Calculated properties

reaction Ir(CH2CHCHCH2)(Cp)* + O* → Ir(cyclo[CCHCHCHCH])(CH2CHCHCH2)* + OH* on Ir(100) / harmonic transition-state theory on rev-vdW-DF2 (remark: this method missed its lab check on barriers) / log10 of the forward rate constant in s⁻¹ (200 °C, per site at unit coverages) 12.0 / log10 of the forward rate constant in s⁻¹ (300 °C, per site at unit coverages) 12.0 / log10 of the forward rate constant in s⁻¹ (400 °C, per site at unit coverages) 12.1
reaction Si3H8* → SiH3SiH2SiH2* + H* on Si-terminated tetragonal MoSi2(112) precovered with 3.6 (Cp) per nm², slab cell with a surface area of 1.65 nm² / harmonic transition-state theory on r2SCAN+rVV10//rev-vdW-DF2 (remark: the same calculation in rev-vdW-DF2 missed its lab check on clean surfaces' barriers; the layer rearranges into a higher form than its reference, and a lower one may exist; the search may have missed a lower arrangement of the layer) / log10 of the forward rate constant in s⁻¹ (200 °C) 1.1 / log10 of the forward rate constant in s⁻¹ (300 °C) 3.0 / log10 of the forward rate constant in s⁻¹ (400 °C) 4.3 / log10 of the backward rate constant in s⁻¹ (300 °C, per site at unit coverages) 2.9 / log10 of the reaction probability per collision from the gas (300 °C, if the layer doesn't block it) -10.6
the reaction CH2CHCH* → CHCHCH* + H* on Al-terminated NiAl(100) / harmonic transition-state theory on RPBE//rev-vdW-DF2 / log10 of the forward rate constant in s⁻¹ (200 °C) 5.4 / log10 of the forward rate constant in s⁻¹ (300 °C) 6.9 / log10 of the forward rate constant in s⁻¹ (400 °C) 7.9 / log10 of the backward rate constant in s⁻¹ (300 °C, per site at unit coverages) 0.2
CH₃OH* → CH₃O* + H* on Ru(0001) with 1.3 2,3-dimethylbutadiene molecules per nm² preadsorbed, 1.59 nm² cell, dmbd: 2,3-dimethylbutadiene / harmonic transition-state theory on RPBE//rev-vdW-DF2 / log10 of the forward rate constant in s⁻¹ (200 °C) 6.8 / log10 of the forward rate constant in s⁻¹ (300 °C) 7.9 / log10 of the forward rate constant in s⁻¹ (400 °C) 8.6 / log10 of the backward rate constant in s⁻¹ (300 °C, per site at unit coverages) 3.0
reaction AlH(CH3)2* → AlH(CH3)* + CH3* on Al-terminated γ-TiAl(110) precovered with 8.8 Cl per nm², slab cell with a surface area of 1.37 nm² / harmonic transition-state theory on RPBE//rev-vdW-DF2 (remark: the surface itself rearranges; the layer rearranges into a lower form than its reference; it may split as it lands; the layer has a lower arrangement that the search missed; counts from the reactant's rearranged layer; the top may be too high, as its layer is in a higher form than the reactant's; the search may have missed a lower arrangement of the layer; may include a further rebuilding of the surface; the layer is metastable) / log10 of the forward rate constant in s⁻¹ (200 °C) -2.0 / log10 of the forward rate constant in s⁻¹ (300 °C) 0.3 / log10 of the forward rate constant in s⁻¹ (400 °C) 1.9
reaction ScHCp2* → ScCp2* + H* on Al/Sc-terminated Al3Sc(111) / harmonic transition-state theory on rev-vdW-DF2 (remark: this method missed its lab check on barriers; an adsorbate's ring lies on the surface, and has nearly left its metal) / log10 of the forward rate constant in s⁻¹ (200 °C) 11.6 / log10 of the forward rate constant in s⁻¹ (300 °C) 11.9 / log10 of the forward rate constant in s⁻¹ (400 °C) 12.1
surface reaction cyclo[CH(O)CHCHCHCH](a) → CHCHCHCHCHO(a) on the Pt(111) facet / harmonic transition-state theory on r2SCAN+rVV10//rev-vdW-DF2 (remark: the same calculation in rev-vdW-DF2 missed its lab check on barriers) / log10 of the forward rate constant in s⁻¹ (200 °C) 4.3 / log10 of the forward rate constant in s⁻¹ (300 °C) 6.0 / log10 of the forward rate constant in s⁻¹ (400 °C) 7.1 / log10 of the backward rate constant in s⁻¹ (300 °C) 3.0
elementary step SiFI* → SiF* + I* at the Si/Ti-terminated (0001) surface of Ti₅Si₃ / harmonic transition-state theory on r2SCAN+rVV10//rev-vdW-DF2 (remark: the same calculation in rev-vdW-DF2 missed its lab check on barriers; run without spin, with rev-vdW-DF2's change with spin added; the program warned about an electronic state; the barrier may be far too high, as the top wasn't joined to the reactant; no saddle, as the path falls straight to the products) / log10 of the forward rate constant in s⁻¹ (200 °C) 4.5 / log10 of the forward rate constant in s⁻¹ (300 °C) 5.9 / log10 of the forward rate constant in s⁻¹ (400 °C) 6.9 / log10 of the backward rate constant in s⁻¹ (300 °C, per site at unit coverages) -2.8
reaction Rh(acac)(cod)* → Rh(CH3C(O)CHC(CH2)O)(cod)* + H* on Rh(111) precovered with 5.1 O per nm², 1.57 nm² cell, acac: acetylacetonate, cod: 1,5-cyclooctadiene / harmonic transition-state theory on rev-vdW-DF2 (remark: this method missed its lab check on clean surfaces' barriers; may be too fast, as any rise to the separated fragments isn't counted) / log10 of the forward rate constant in s⁻¹ (200 °C) 8.0 / log10 of the forward rate constant in s⁻¹ (300 °C) 8.8 / log10 of the forward rate constant in s⁻¹ (400 °C) 9.4
reaction H2* + F* → HF* + H* on Ru/Si-terminated CsCl-type RuSi(110) precovered with 15.4 F per nm², slab cell with a surface area of 0.97 nm² / harmonic transition-state theory on RPBE//rev-vdW-DF2 (remark: the surface itself rearranges; the layer rearranges into a lower form than its reference; an adsorbed state may be short-lived; the layer has a lower arrangement that the search missed; the search may have missed a lower arrangement of the layer; may include a further rebuilding of the surface; the layer is metastable) / log10 of the forward rate constant in s⁻¹ (200 °C, per site at unit coverages) 12.2 / log10 of the forward rate constant in s⁻¹ (300 °C, per site at unit coverages) 12.3 / log10 of the forward rate constant in s⁻¹ (400 °C, per site at unit coverages) 12.4 / log10 of the backward rate constant in s⁻¹ (300 °C, per site at unit coverages) -1.0
splitting of Ni(CH₂CHCH₂)₂* into Ni(CH₂CHCH₂)* and CH₂CHCH₂* on the silicon-terminated (111) face of NiSi₂ already carrying 7.8 adsorbed hydrogen atoms per square nanometer, slab cell with a surface area of 1.15 nm² / harmonic transition-state theory on optB88-vdW//rev-vdW-DF2 (remark: the same calculation in rev-vdW-DF2 missed its lab check on clean surfaces' barriers; the layer rearranges into a higher form than its reference, and a lower one may exist; may be too fast, as any rise to the separated fragments isn't counted) / log10 of the forward rate constant in s⁻¹ (200 °C) 9.7 / log10 of the forward rate constant in s⁻¹ (300 °C) 10.4 / log10 of the forward rate constant in s⁻¹ (400 °C) 10.9
the reaction CH3NC(CH3)NC* → CH2NC(CH3)NC* + H* on Co(0001) / harmonic transition-state theory on optB88-vdW//rev-vdW-DF2 (remark: the same calculation in rev-vdW-DF2 missed its lab check on barriers) / log10 of the forward rate constant in s⁻¹ (200 °C) 4.5 / log10 of the forward rate constant in s⁻¹ (300 °C) 5.9 / log10 of the forward rate constant in s⁻¹ (400 °C) 6.8 / log10 of the backward rate constant in s⁻¹ (300 °C, per site at unit coverages) 7.0
reaction Co(iPr-amd)2* → Co(iPr-amd)* + iPr-amd* on Co/Si-terminated CoSi2(110), iPr-amd: N,N'-diisopropylacetamidinate / harmonic transition-state theory on optB88-vdW//rev-vdW-DF2 (remark: the same calculation in rev-vdW-DF2 missed its lab check on barriers; the surface itself rearranges; DFT didn't follow the whole path; further bonds break past the saddle) / log10 of the forward rate constant in s⁻¹ (200 °C) 8.2 / log10 of the forward rate constant in s⁻¹ (300 °C) 9.0 / log10 of the forward rate constant in s⁻¹ (400 °C) 9.6 / log10 of the backward rate constant in s⁻¹ (300 °C, per site at unit coverages) -17.6 / log10 of the reaction probability per collision from the gas (300 °C) 0.0
reaction Ru(Cp)* → Ru* + (Cp)* on Al/Ru-terminated RuAl(110) / harmonic transition-state theory on optB88-vdW//rev-vdW-DF2 (remark: the same calculation in rev-vdW-DF2 missed its lab check on barriers; a much lower path may exist; DFT didn't follow the whole path) / log10 of the forward rate constant in s⁻¹ (200 °C) -3.3 / log10 of the forward rate constant in s⁻¹ (300 °C) -0.6 / log10 of the forward rate constant in s⁻¹ (400 °C) 1.3 / log10 of the backward rate constant in s⁻¹ (300 °C, per site at unit coverages) 8.4
surface reaction CH₂NH₂* → CHNH₂* + H* over θ-CuAl₂(101) (Al/Cu termination) / harmonic transition-state theory on optB88-vdW//rev-vdW-DF2 (remark: the same calculation in rev-vdW-DF2 missed its lab check on barriers) / log10 of the forward rate constant in s⁻¹ (200 °C) -0.6 / log10 of the forward rate constant in s⁻¹ (300 °C) 1.7 / log10 of the forward rate constant in s⁻¹ (400 °C) 3.4 / log10 of the backward rate constant in s⁻¹ (300 °C, per site at unit coverages) 5.8
SiHCl₃* scission to SiHCl₂* + Cl* on Si-terminated Mo₃Si (110) precovered by 8.9 Cl nm⁻², slab cell with a surface area of 1.35 nm² / harmonic transition-state theory on rev-vdW-DF2 (remark: this method missed its lab check on clean surfaces' barriers; the saddle has no imaginary mode on a rigid slab; the surface itself rearranges; the layer rearranges into a higher form than its reference, and a lower one may exist; DFT didn't follow the whole path; the saddle is mainly another motion than the bond's breaking) / log10 of the forward rate constant in s⁻¹ (200 °C) -23.0 / log10 of the forward rate constant in s⁻¹ (300 °C) -17.2 / log10 of the forward rate constant in s⁻¹ (400 °C) -13.0 / log10 of the reaction probability per collision from the gas (300 °C, if the layer doesn't block it) -30.9